{"formula": "Ba5Pt2Au2", "sg": "Cmce", "xc": "Meep, on r2SCAN", "wire-grid polarisation extinction ratio for 248 nm light [dB]": 18.7, "optical transmission through the wire-grid polarizer (WGP) at 248 nm [%]": 42}
{"formula": "BeB2C2", "sg": "Pmmn", "xc": "Meep, on r2SCAN with the gap of HSE06", "wire-grid polarisation extinction ratio for 248 nm light [dB]": 50.3, "optical transmission through the wire-grid polarizer (WGP) at 248 nm [%]": 40}
{"formula": "Hf2PdSb3", "sg": "P-4m2", "case": "gap: HSE06, wavelength: 248, period: 100, width: 30, height: 150", "xc": "Meep, on PBEsol", "wire-grid polarisation extinction ratio for 248 nm light [dB]": 30.6, "optical transmission through the wire-grid polarizer (WGP) at 248 nm [%]": 51}
{"formula": "MnFe2O4", "sg": "Imma", "xc": "Meep, on r2SCAN+U with the gap of HSE06", "wire-grid polarisation extinction ratio for 248 nm light [dB]": 24.0, "optical transmission through the wire-grid polarizer (WGP) at 248 nm [%]": 50}
{"formula": "Mn2Ru4GaGe", "sg": "R-3m", "xc": "Meep, on r2SCAN", "wire-grid polarisation extinction ratio for 248 nm light [dB]": 25.1, "optical transmission through the wire-grid polarizer (WGP) at 248 nm [%]": 50}
{"formula": "LaHg2Bi", "sg": "Fm-3m", "case": "gap: HSE06, wavelength: 248, period: 100, width: 30, height: 150", "xc": "Meep, on PBEsol", "wire-grid polarisation extinction ratio for 248 nm light [dB]": 19.2, "optical transmission through the wire-grid polarizer (WGP) at 248 nm [%]": 48}
{"formula": "gamma-FeO(OH)", "sg": "Cmc21", "xc": "Meep, on r2SCAN+U with the gap of HSE06", "wire-grid polarisation extinction ratio for 248 nm light [dB]": 17.6, "optical transmission through the wire-grid polarizer (WGP) at 248 nm [%]": 56}
{"formula": "Ba2CuO3", "sg": "Immm", "case": "gap: G0W0, wavelength: 248, period: 100, width: 30, height: 150", "xc": "Meep, on r2SCAN+rVV10 with the gap of VASP's G₀W₀@r2SCAN", "wire-grid polarisation extinction ratio for 248 nm light [dB]": 14.1, "optical transmission through the wire-grid polarizer (WGP) at 248 nm [%]": 60}
{"formula": "Li2BaMg2Ge2", "sg": "R-3m", "xc": "Meep, on r2SCAN+rVV10", "wire-grid polarisation extinction ratio for 248 nm light [dB]": 22.6, "optical transmission through the wire-grid polarizer (WGP) at 248 nm [%]": 51}
{"formula": "B20 MnSi", "sg": "P213", "xc": "Meep, on r2SCAN+rVV10", "wire-grid polarisation extinction ratio for 248 nm light [dB]": 47.7, "optical transmission through the wire-grid polarizer (WGP) at 248 nm [%]": 39}
{"formula": "MnZrO3", "sg": "R3c", "xc": "Meep, on r2SCAN with the gap of HSE06", "wire-grid polarisation extinction ratio for 248 nm light [dB]": 8.7, "optical transmission through the wire-grid polarizer (WGP) at 248 nm [%]": 72}
{"formula": "Bi4Te2Se", "sg": "R-3m", "xc": "Meep, on r2SCAN+D4", "wire-grid polarisation extinction ratio for 248 nm light [dB]": 14.0, "optical transmission through the wire-grid polarizer (WGP) at 248 nm [%]": 44}
{"formula": "Sr2NiIrO6", "sg": "I4/m", "xc": "Meep, on r2SCAN with the gap of HSE06", "wire-grid polarisation extinction ratio for 248 nm light [dB]": 8.0, "optical transmission through the wire-grid polarizer (WGP) at 248 nm [%]": 56}
{"formula": "PbNbO3", "sg": "Imma", "xc": "Meep, on r2SCAN", "wire-grid polarisation extinction ratio for 248 nm light [dB]": 37.6, "optical transmission through the wire-grid polarizer (WGP) at 248 nm [%]": 35}
{"formula": "MnZr4(PO4)6", "sg": "R-3", "xc": "Meep, on r2SCAN with the gap of HSE06", "wire-grid polarisation extinction ratio for 248 nm light [dB]": 0.0, "optical transmission through the wire-grid polarizer (WGP) at 248 nm [%]": 99}
{"formula": "Ti2VO5", "sg": "C2/c", "xc": "Meep, on r2SCAN+U with the gap of HSE06", "wire-grid polarisation extinction ratio for 248 nm light [dB]": 17.4, "optical transmission through the wire-grid polarizer (WGP) at 248 nm [%]": 55}
{"formula": "Sc6ReO12", "sg": "R-3", "xc": "Meep, on r2SCAN with the gap of HSE06", "wire-grid polarisation extinction ratio for 248 nm light [dB]": 18.1, "optical transmission through the wire-grid polarizer (WGP) at 248 nm [%]": 54}
{"formula": "Pd4GeSb", "sg": "Pnma", "xc": "Meep, on r2SCAN", "wire-grid polarisation extinction ratio for 248 nm light [dB]": 25.3, "optical transmission through the wire-grid polarizer (WGP) at 248 nm [%]": 44}
{"formula": "Tb7MnI12", "sg": "R-3", "xc": "Meep, on r2SCAN with the gap of HSE06", "wire-grid polarisation extinction ratio for 248 nm light [dB]": 19.1, "optical transmission through the wire-grid polarizer (WGP) at 248 nm [%]": 54}
{"formula": "Fe4Ti2O9", "sg": "P1", "xc": "Meep, on r2SCAN+U with the gap of HSE06", "wire-grid polarisation extinction ratio for 248 nm light [dB]": 24.4, "optical transmission through the wire-grid polarizer (WGP) at 248 nm [%]": 50}
{"formula": "BaCaPb", "sg": "Pnma", "xc": "Meep, on r2SCAN+rVV10 with the gap of HSE06", "wire-grid polarisation extinction ratio for 248 nm light [dB]": 15.2, "optical transmission through the wire-grid polarizer (WGP) at 248 nm [%]": 40}
{"formula": "GaRuO4", "sg": "Cmmm", "xc": "Meep, on r2SCAN", "wire-grid polarisation extinction ratio for 248 nm light [dB]": 25.4, "optical transmission through the wire-grid polarizer (WGP) at 248 nm [%]": 49}
{"formula": "Fe11Ti5O24", "sg": "P1", "xc": "Meep, on r2SCAN+U with the gap of HSE06", "wire-grid polarisation extinction ratio for 248 nm light [dB]": 25.0, "optical transmission through the wire-grid polarizer (WGP) at 248 nm [%]": 49}
{"formula": "SrAg2Sn2", "sg": "I4/mmm", "xc": "Meep, on r2SCAN+rVV10", "wire-grid polarisation extinction ratio for 248 nm light [dB]": 19.8, "optical transmission through the wire-grid polarizer (WGP) at 248 nm [%]": 44}